CuSiO (space group C2, #5)
functional: r2SCAN meta-GGA
net magnetization: 0.00 μB per atom

Ra2BaWO6 (space group Fm-3m, #225)
functional: r2SCAN meta-GGA
volumetric mass density: 8.14 g/cm3
energy relative to competing phases: 17 meV/atom
cohesive energy per atom: 5.82 eV atom⁻¹